First-principles data

monoclinic Au3In2Sb (space group #12), neutral interstitial hydrogen atom (H_i), 36-atom cell by r2SCAN -> max. displacement of host atoms 0.237 Å
monoclinic La3Ag5Zn6 (space group #12), neutral interstitial carbon atom (C_i), 28-atom cell by r2SCAN -> max. displacement of host atoms 0.812 Å
orthorhombic Pt3Ni2CuAl6 (space group #65), neutral aluminum monovacancy (VAl) (next to 6 Al, 4 Ni and 4 Pt), 24-atom cell by r2SCAN -> max. displacement of host atoms 0.113 Å
tetragonal BaPt2Al2 (space group #129), neutral platinum self-interstitial (Pt_i), 30-atom cell by r2SCAN -> max. displacement of host atoms 0.605 Å
orthorhombic Mo3Ag (space group #65), neutral silver monovacancy (VAg), 36-atom cell by r2SCAN -> max. displacement of host atoms 0.149 Å
CsCOF3 (space group P21/c), neutral F vacancy (4-fold site), 24-atom cell by HSE06 -> max. displacement of host atoms 0.346 Å
La4Rh3 (space group I-43d), neutral La interstitial, 28-atom cell by r2SCAN -> max. displacement of host atoms 1.634 Å
tetragonal AuCu2GaTe4 (space group #121), neutral gold self-interstitial (Au_i), 32-atom cell by r2SCAN -> max. displacement of host atoms 2.427 Å
rhombohedral Ta3Mo2 (space group #166), neutral tantalum monovacancy (VTa) (next to 6 Mo and 8 Ta), 35-atom cell by r2SCAN -> max. displacement of host atoms 0.057 Å
orthorhombic Rb2Mg3GeP4 (space group #21), neutral interstitial hydrogen atom (H_i), 30-atom cell by r2SCAN -> max. displacement of host atoms 0.190 Å
hexagonal Y5Ge3 (space group #193), neutral interstitial xenon atom (Xe_i), 32-atom cell by r2SCAN -> max. displacement of host atoms 0.355 Å
tetragonal RbNaTa2O6 (space group #123), neutral interstitial hydrogen atom (H_i), 30-atom cell by r2SCAN -> max. displacement of host atoms 0.303 Å